germanium, substitutional Al next to substitutional S, at the measured lattice, charge +1, atom: Ge with 3 Ge at 2.43 to 2.46 Å and 1 Al at 2.45 Å, 2.5 Å from the defect
functional: r2SCAN ΔSCF
remark: such values missed their lab check; one k-point can split like atoms by about 0.3 eV
Ge 2p core-level shift relative to the perfect crystal: -0.18 eV
initial-state term of ΔE_B(Ge 2p) (defective minus perfect crystal): -0.17 eV
ΔE_B(Ge 2p) due to final-state effects (vs. the pristine host): -0.01 eV

vanadium aluminium carbide [P6₃/mmc], Ge diffusion by exchange with a vacancy, Al-site substitutional–vacancy pair, vacancy also on the Al site
functional: r2SCAN
remark: not checked against measurements
vacancy–solute binding energy, positive for attraction: 0.29 eV

Ir(111), with a quarter layer of O in fcc hollows (2×2), Ti atom (bonded to 4 F, and to O of the surface) of intact adsorbed TiF4, coverage 0.98 per nm²
functional: PBEsol ΔSCF on r2SCAN+rVV10 geometries
remark: its lab check passed, but had no case like this; partly dissociated, with a bond stretched by over 18%; its calibration, in a metal, may not carry over; a bond of the surface opens; less sure for a transition metal in a compound
Ti 2p3/2 BE (vs. E_F, one-point calibration to experiment): 456.04 eV

F-43m AlAs with [Si_Al] = 1.4×10²¹ cm⁻³ (6.25% of Al sites), periodically repeated neutral dopants, lattice constants fixed at the undoped r2SCAN values, no SOC
functional: TASK on r2SCAN geometries
remark: the same calculation in HSE06 missed its lab check
electron optical effective mass: 0.482 m₀
ω_p (unscreened): 1.98 eV

bare m-HfO₂(001) surface, F atom (in F4Mo; bonded to Mo, and to Hf of the surface) of reacted MoF6 (split into F4Mo (on Hf and O) and 2 × F (on Hf)), coverage 0.95 × 10¹⁴ cm⁻²
functional: r2SCAN ΔSCF on r2SCAN+rVV10 geometries
remark: not checked against measurements; the surface is metastable, as it has a lower form; other products may be lower
F 1s XPS chemical shift referenced to the F atom bonded to Mo in the free MoF₆ molecule: -1.74 eV
ΔBE_initial(F 1s) vs. F bonded to Mo in MoF₆(g): -0.65 eV
final-state contribution to the F 1s core-level shift relative to F bonded to Mo in gas-phase MoF₆: -1.09 eV

a-InGaZnO₄ (6.9 OH/nm²), surface O atom (bonded to Ga, and to Mo of the adsorbate; 0.6 Å below the adsorbate-free surface's top heavy atom) beside the adsorbed product of the step O-MoF5* + H2O → O-MoF4(OH)* + HF (earlier: MoF6 binds at O-H and loses F as HF), coverage 0.86 × 10¹⁴ cm⁻²
functional: r2SCAN on r2SCAN+rVV10 geometries
remark: one small patch, and a learned potential made the glass; the surface is metastable, as it has a lower form; the product may have lower forms; less sure, as electrons probably drifted into a level that the hole pulls down
Bader charge of O with the core hole (hole charge included): -0.66 e

gaseous SiH(SH), name: hydrido(sulfanyl)silicon
functional: G0W0@ωB97X-D3(BJ)//ωB97X-D3(BJ)
remark: not checked against measurements
E_B of occupied level 6 (numbered from the HOMO, degenerate levels grouped): 23.0 eV

decomposition of AlH(CH₃)₂* to AlH(CH₃)* + CH₃* on CH₃-covered Al/Co-terminated CoAl(110) at 6.6 CH₃/nm², 0.91 nm² surface supercell
functional: r2SCAN+rVV10//rev-vdW-DF2
remark: this method puts whole depositions too far uphill; the layer rearranges into a higher form than its reference, and a lower one may exist; the slab's lower magnetic state isn't used
energy change of the surface reaction, each species adsorbed on its own: 0.29 eV

acid hydrolysis of the Si-O bond in SiF₃-OB(OH)₂ (a borosilicate glass cluster model) with H₃O⁺ in aqueous solution, 3 additional explicit water molecules, 1 M etchant, associative mechanism
functional: r2SCAN-D4/SMD//B3LYP-D4
remark: this method missed its lab check; the change with temperature is unreliable; probably too high, as the hydronium must stay beside the bond
log10(k_Eyring/s⁻¹) per bond at 80 °C with 1 mol/L etchant: 3.1
log10(k_Eyring/s⁻¹) per bond at 160 °C with 1 mol/L etchant: 2.9

C [Fd-3m], Zn on C's site, charge +1, spin 3/2, about Td symmetry, nucleus: C with 4 C at 1.54 to 1.55 Å, 2.54 Å from the atom with the most spin, mean of 12 alike
functional: HSE06
A_iso(¹³C): 1.80 MHz
dipolar ¹³C hyperfine coupling constant T (A∥ = a_iso + 2T): -0.36 MHz
net spin within the atom's Voronoi cell: 0.011 electrons
atomic s spin population ρ_s (PAW sphere): 0.001 electrons
p contribution to the site's PAW-sphere spin magnetisation: 0.008 electrons

β-Si₃N₄(0001) with 6.0 NH₂/nm² and 6.0 NH/nm², band of the C-C stretch of CH3 bonded to C (mixed with the rock of CH3 bonded to C; skeletal bend at C bonded to three C and N; the highest in wavenumber of 3 such; 4 modes per cell) at the reacting site after the step N-H* + Mo(NtBu)2(NMe2)2 → N-Mo(NtBu)2(NMe2)* + HNMe2, 1.5 nm² supercell
functional: r2SCAN+rVV10
remark: such values missed their lab check in r2SCAN+rVV10; the product may have lower forms
position of the band's lowest-lying mode in the harmonic approximation: 1225 cm-1
maximum harmonic wavenumber among the band's modes: 1232 cm-1

anatase (titanium(IV) oxide), Al-on-Ti substitution next to an interstitial H atom, charge +1, spin 1/2, about Cs symmetry, nucleus: O with 3 Ti at 1.92 to 1.99 Å, 2.73 Å from the atom with the most spin, mean of 2 alike
functional: r2SCAN on HSE06 geometries
remark: a lower, rearranged state exists
¹⁷O quadrupole coupling constant: -0.99 MHz
net spin within the atom's Voronoi cell: 0.044 electrons

amorphous In-Ga oxide (In:Ga = 1:1), O atom (bonded to 1 In and 2 Ga; 2.78 Å from the defect) at interstitial H (charge -1; as H on metal; nearest metals Ga at 1.6 Å, In at 2.0 Å, Ga at 2.7 Å, In at 2.7 Å and Ga at 3.3 Å)
functional: r2SCAN
remark: such values missed their lab check; a learned potential made the glass; usually not the lowest form at this charge
¹⁷O quadrupolar coupling constant C_Q: 5.07 MHz
η (EFG): 0.10

α-cristobalite SiO2(101) with 4.9 single silanols per nm², band of the umbrella of CH3 bonded to N (6 modes per cell) at the reacting site after the step O-SiMe3* + Sn(NMe2)4 → O-Sn(NMe2)3* + SiMe3(NMe2) (earlier: SiMe3(NMe2) binds at O-H and loses NMe2 as HNMe2), 1.6 nm² cell
functional: r2SCAN+rVV10
remark: such values missed their lab check in r2SCAN+rVV10; the product may have lower forms
ω_harm (intensity-weighted mean): 1442 cm-1
harmonic freq. (deuterated, H → D): 1082 cm-1

PtF₂* + H* → PtF* + HF* on Pt(111)
functional: harmonic transition-state theory on RPBE//rev-vdW-DF2
remark: the path may rise further; only an estimate, as no saddle converged
200 °C forward rate constant per site at unit coverages, log10(k/s⁻¹): 13.0
300 °C forward rate constant per site at unit coverages, log10(k/s⁻¹): 13.1
400 °C forward rate constant per site at unit coverages, log10(k/s⁻¹): 13.1
log10 of the reverse rate constant in s⁻¹ at 300 °C, per site at unit coverages: 2.0

Ru atom migration along the coincidence-matched Rh(111)/TiN(111) heterointerface with Ti-terminated TiN, 16:13 surface unit cells, twist angle 13.9°, in-plane strain in TiN of -0.4% and -0.4%
functional: RPBE
remark: the same calculation in r2SCAN missed its lab check; an idealized interface
ΔE_sub of Ru relative to the most stable Ru state there: 0.00 eV